DFT results

With optB88-vdW//rev-vdW-DF2, we obtain for CH3F* → CH3* + F* on Mo(111) (remark: not checked against measurements) an energy change of the surface reaction, each species adsorbed on its own of -2.17 eV.
Calculations on the reaction Al* + F* + Al(CH3)3(g) → Al(CH3)* + AlF(CH3)2(g) at a top Al atom (originally bonded to 2 O and 2 F) on amorphous Al2O3 with 7.2 F per nm² (1.11 nm² cell) with r²SCAN+rVV10 (remark: not checked against measurements; one patch of a glass that a learned potential made; the surface is metastable, as it has a lower form) yield a reaction energy of ligand uptake of -0.26 eV.
With RPBE//rev-vdW-DF2, we obtain for the reaction Hf(NH3)I3* → Hf(NH2)(HI)I2* on Hf/N-terminated HfN(100) (remark: the program warned about an electronic state) an E_TS − E_IS, with the adsorbed reactant as initial state of 1.52 eV.
Calculations on an In atom (with a share of the trapped electrons; neighbours O at 2.13, 2.15, 2.16 and 2.44 Å; nearest metal Ga at 2.69 Å; 3.5 Å from the defect) at interstitial H (charge -1; as a hydroxyl; nearest metals Zn at 2.5 Å, In at 2.6 Å, In at 2.6 Å, Zn at 2.9 Å and Ga at 3.0 Å) in amorphous oxide with a metal composition of In:Ga:Zn = 2:2:1 with DFT (r2SCAN) (remark: such values missed their lab check, which had only other elements; a learned potential made the glass; metals trap two of the electrons, and in HSE06 such forms are almost never as stable as charge +1; includes a lasting rearrangement of the glass; the sign means little, as η is near 1) yield a nuclear quadrupole interaction constant C_Q(¹¹⁵In) of 207 MHz and a η (EFG) of 0.88.
Calculations on an N atom (in C6H17N2OZr; bonded to 2 C and Zr, and to Ga of the surface) of the adsorbed product of the step O-Zr(NEtMe)3* + H2O → O-Zr(NEtMe)2(OH)* + HNEtMe (earlier: Zr(NEtMe)4 binds at O-H and loses NEtMe as HNEtMe) on InGaZnO4 (amorphous, 6.9 surface OH per nm²) (adsorbed at an areal density of 0.86/nm²) with HSE06 ΔSCF on r²SCAN+rVV10 geometries (remark: its lab check passed, but had no case like this; one small patch, and a learned potential made the glass; the surface is metastable, as it has a lower form; the product may have lower forms) yield a binding energy E_b of the nitrogen 1s level with respect to the vacuum level of the surface without adsorbates (calibrated to one measured line) of 403.64 eV.
With rev-vdW-DF2, we obtain for the reaction C6H6* → cyclo[CCHCHCHCHCH]* + H* on Si-terminated C54-TiSi2(111) precovered with 18.4 Si per nm² (slab cell with a surface area of 1.36 nm²) (remark: this method missed its lab check on clean surfaces' barriers; the surface itself rearranges; the layer rearranges into a lower form than its reference; an adsorbed state may be short-lived; the layer is metastable; only an estimate, as no saddle converged) an E_TS − E_IS, with the adsorbed reactant as initial state of 0.70 eV and a reverse reaction barrier with respect to separately adsorbed products of 1.92 eV.
With r²SCAN+rVV10, we obtain for Hf(OEt)4 adsorbed on bare Cu2O(111) (coverage 0.81 per nm², intact) (remark: not checked against measurements; counts from the monomer, though the vapour can be largely dimers) an adsorbate binding energy E_b (more negative = stronger binding) of -3.84 eV.
With hybrid DFT (HSE06), we obtain for a missing Ge atom in rutile GeO2 (charge -2, spin 1, about Ci symmetry, nucleus: Ge with 6 O at 1.85 to 1.90 Å, 1.9 Å from the atom with the most spin, mean of 2 alike) (remark: the isotropic part lacks core polarization) a smallest-magnitude principal value of the ⁷³Ge hyperfine tensor of 5.63 MHz, an intermediate-magnitude principal value of the ⁷³Ge hyperfine tensor of 5.87 MHz and a germanium-73 hyperfine interaction along the principal axis of strongest coupling of 6.08 MHz.
Calculations on the gas-phase dissociative electron attachment e⁻ + RuH(PF3) → RuH⁻ + PF3 with ωB97M-V//ωB97X-D3(BJ) (remark: not checked against measurements; spin-contaminated) yield a thermodynamic threshold (T = 0 K) of 1.27 eV.
With r²SCAN+rVV10, we obtain for the reaction In(CO)2* + 3 F* → In vacancy + InF3(CO)2(g) at a top In atom (originally bonded to 6 F) on InF3(01-12) slab (1.17 nm² slab cell) (remark: not checked against measurements; a state may be metastable) a desorption energy (E_des) of the etch product of 3.55 eV.
Calculations on SiI2OC(CH3)(CHC(CH3)(O)) on an IrSi(011) surface with an outermost Si layer (Miller indices for b < a < c) with rev-vdW-DF2 (remark: this method missed its lab check) yield a ΔE_f (references: CH4(g), H2O(g), SiH4(g), HI(g), H2(g)) of -0.01 eV.
With scalar-relativistic r²SCAN, we obtain for an isolated pair of neutral Mg and Cu atoms (lowest electronic state found, the interaction energy over the bare nuclei's repulsion) (remark: not checked against measurements) a φ(r = 1.6 Å) of 0.00105, a φ(r = 1.8 Å) of 0.000241, a φ(r = 2 Å) of -0.000228 and a φ(r = 2.2 Å) of -0.000480.
Calculations on the 180° (100) wall between ferroelectric domains of Pca21 orthorhombic HfO2 (biaxially strained by +1% across the polar direction, tetragonal pattern kept, polar layers in register) with LDA on r²SCAN+rVV10 geometries (remark: not checked against measurements) yield a γ_DW of 249.6 mJ/m² and a wall-migration barrier for the entire wall advancing one step, each O staying in its own cation tetrahedron of 130.7 mJ/m².
With DFT (r2SCAN), we obtain for substitutional F at the O site in orthorhombic Hf0.5Zr0.5O2 between TiN(111) electrodes with an excess of 5.6 O per nm² (1.3 Å from the terminating plane of the electrode at interface 2, local bonding 3 Ti + 1 Zr, density per area 6.3×10¹³ cm⁻²) (remark: one site in one model; not checked against measurements) a formation energy at the Fermi energy of the electrode, using F2 and O2 molecules as chemical potential references of 0.98 eV.
Calculations on the reaction Ge2H5* → GeH* + GeH4(g) (elimination from an adsorbed fragment; the group's GeH3 leaves with one of its own H atoms) at the two atoms of one dimer (Si-Ge2H5 and Si-H) on otherwise H-terminated Si(001)-(2×1) (in-plane supercell area 2.36 nm²) with r²SCAN+rVV10 (remark: the saddle covers only part of the step) yield a TS distance between the Ge and H atoms that become bonded of 1.80 angstrom, a TS bond length of the Ge–Ge bond that is cleaved of 2.56 angstrom, a d(Ge–H) at the TS (bond cleaved) of 1.74 angstrom and a lower bound on the size of the imaginary frequency along the reaction coordinate at the TS of 243 cm^-1.
With optB88-vdW//r²SCAN+rVV10, we obtain for the reaction OH* + aniline → NHPh* + H2O on amorphous MoO3 with 4.1 OH per nm² (a model of molybdenum's native oxide) (1.46 nm² cell) (remark: not checked against measurements; one patch of a glass that a learned potential made) a reaction energy including product desorption, relative to the separated reactants of -0.19 eV.
Calculations on an O atom (bonded to 4 In; 3.28 Å from the defect) at interstitial H (charge +1; as a hydroxyl; nearest metals In at 2.5 Å, In at 2.7 Å, Ga at 2.7 Å, In at 2.8 Å and In at 2.9 Å) in amorphous In-Ga-Zn oxide (In:Ga:Zn = 10:1:1) with LAK on r²SCAN geometries (remark: such values missed their lab check; a learned potential made the glass; includes a lasting rearrangement of the glass; the sign means little, as η is near 1) yield an oxygen-17 quadrupolar coupling C_Q of -1.61 MHz.
Calculations on an additional ruthenium atom in the amorphous Ga2O3 matrix (E_F = (E_VBM + E_CBM)/2) with DD-PBE0 on r²SCAN geometries (remark: not checked against measurements; a learned potential made the glass) yield a thermodynamically stable charge state of 3 e.
Calculations on In–N bond scission in In(OH)F(H2O)-NHIn(OH)2(H2O), a molecular model of InN, via acidic hydrolysis with H3O⁺ in water (hydrolytic pathway, 1 M etchant, 3 added explicit waters) with r²SCAN-D4/SMD//B3LYP-D4 (remark: this method missed its lab check; the metal has fewer neighbors than in many solids, so may react far more easily than its film; the metal may hold too few waters; ωB97M-V's barriers on metals are below measured ones; forms with a further bridge, which can be much lower, were left out) yield a Gibbs free energy barrier at 25 °C (largest rise from the reactants or any preceding minimum) of 70.8 kJ mol⁻¹ and a log10 of the Eyring rate constant per bond (s⁻¹) at 25 °C and 1 M etchant of 0.4.
Calculations on a Ge dangling bond (backed by two Si and one Ge) (charge -1; 0.3 Å into the Si0.5Ge0.5 from the interface; nearest its centre are Ge at 0.0 Å, Si at 2.4 Å and Si at 2.5 Å) in a stack of relaxed-Si0.5Ge0.5(001)/SiO2 heterostructure with PBEsol on HSE06 geometries (remark: atoms' shifts narrowly missed their lab check; one small model of the interface; the alloy is an ordered stand-in) yield an initial-state Si 2p core-electron binding energy shift (ΔCEBE) induced by the defect on one atom lying 3.9 Å from its centre, the lower in value of 2 classes at that radius of -0.42 eV, a defect-induced Si 2p core-level binding energy shift (initial-state approximation, single atom at 3.9 Å from the defect centre, higher-valued of 2 groups there) of -0.33 eV, an initial-state O 1s XPS shift produced by the defect at a single atomic site 4.1 Å from its center of -0.27 eV, an initial-state Si 2p core-electron binding energy shift (ΔCEBE) induced by the defect on one atom lying 4.2 Å from its centre, the lower in value of 2 classes at that radius of -0.36 eV and a defect-induced Si 2p core-level binding energy shift (initial-state approximation, single atom at 4.2 Å from the defect centre, higher-valued of 2 groups there) of -0.27 eV.
Calculations on the dissociation step *CCHCHCC → *CHCC + *CHC on the (110) facet of NiAl terminated by both Al and Ni with RPBE//rev-vdW-DF2 (remark: not checked against measurements) yield an energy change of the surface reaction, each species adsorbed on its own of 1.15 eV.
Calculations on gaseous InMe(dmae)⁻ (singlet, anion of: (2-dimethylaminoethoxo)(methyl)indium) with ωB97X-D3(BJ) yield an In–C interatomic distance (central atom to ligand) of 2.308 angstrom, a d(In–O) of 2.191 angstrom, a d(In–N) of 2.837 angstrom, a C–In–N angle of 87 degrees, a C–In–O angle of 95 degrees and a N–In–O angle of 70 degrees.
Calculations on Mo(HI)NI2(ads) on β-Mo2N(001) (Mo/N-term.) with r²SCAN+rVV10//rev-vdW-DF2 (remark: the same calculation in rev-vdW-DF2 missed its lab check; some starts fell apart, so it may be short-lived) yield a formation energy (reference phases: Mo(s), HI(g), NH3(g), H2(g)) of -4.44 eV.
With ωB97M-V/SMD//B3LYP-D4, we obtain for the transition state in the aqueous oxidation of the Si-H bond of Si(SiH3)3-H (a cluster model of silicon) by peracetic acid (3 further explicit waters, etchant at 1 mol/L, one-step oxidation; at this point: Si-O forms, H-O forms, Si-H breaks, O-O breaks and 2 H transfers) (remark: probably too high, as this functional overestimates saddles with a long O-O bond) a WBI of the Si–H bond to the leaving group of 0.62, an intrinsic atomic orbital (IAO) charge on the Si center of 0.04 e, an IAO-derived partial atomic charge on the H being displaced of 0.02 e and a forming-bond Si–O Wiberg index of 0.12.